Calculated properties

crystal & space group & system & method & remark & result \\
\hline
AlIn$_2$N$_3$ & I$\bar{4}$m2, tetragonal & (001)-plane biaxial strain: +1.5%, cell clamped out of plane & HSE06 & - & theoretical direct gap E$_g$,dir 1.428 eV \\
Al2SnSe & I-42d & on the lattice of Al2SnTe & HSE06 & - & theoretical direct gap E$_g$,dir 0.872 eV \\
AuSiAs & R3m & - & HSE06 & doubtful: it includes the strain energy of another functional's geometry & enthalpy of formation -0.11 eV/atom \\
Mg2BN2Br & C2/c & at 8 GPa & PBEsol & - & min. optical phonon freq. at Γ (imag. as negative) 77.10 1/cm; relative permittivity ε$_r$ (electronic contribution, averaged over directions) 4.093; isotropically averaged refractive index n(λ → ∞) 2.023 \\